1. amorphous InGaZnO4 of low density (4.75 g/cm³), In atom (bonded to 6 O; to 5 O without the defect; 2.85 Å from the defect) at interstitial H (charge +1; as a hydroxyl; nearest metals In at 2.8 Å, In at 2.8 Å, Ga at 2.8 Å, In at 2.9 Å and Ga at 2.9 Å): DFT-r2SCAN (remark: such values missed their lab check, which had only other elements; a learned potential made the glass) C_Q(¹¹⁵In) 258 MHz, EFG asymmetry parameter η 0.31